| crystal | system | method | remark | height above the sheet's mid-plane [Å] |
|---|---|---|---|---|
| Re single atom + V_S(top) in free-standing 1T-SnS2 monolayer | adsorption site on approach from below | r2SCAN+rVV10 | this method missed its lab check | -1.94 |